DFT results

| formula | symmetry | functional | electron effective mass m* [m_e] |
|---|---|---|---|
| Cl$_6$MnRbRu | P312 | r²SCAN+U+rVV10 | 5.40 |
| BiCuSe$_3$Sn | P2$_1$/m | r²SCAN+rVV10 | 0.26 |
| O$_9$P$_3$Sc | Cc | DFT-r2SCAN | 7.90 |
| Ag$_2$CaP$_2$Sr | P$\bar{3}$m1 | DFT-r2SCAN | 0.66 |